First-principles data

1T-platinum(IV) selenide / PBE+D3(BJ) / lattice parameter a 3.771 Å / c-axis length 4.806 Å / density ρ 9.902 g/cm^3 / mean NN distance 2.527 Å / average spacing between adjacent layers 4.806 Å [experiment: a = 3.73, c = 5.07 Å (CdI2 type, X-ray diffraction), density 9.53 g/cm³]